Q: What does HLE16 give for Zn5S3Te2 (space group C2, #5)?
A: The calculated band gap is 2.52 eV.

Q: What does HSE06+D3(BJ) give for VF2Cl2 (space group P2/c, #13) (at 4.5 GPa)?
A: The calculated band gap is 1.85 eV.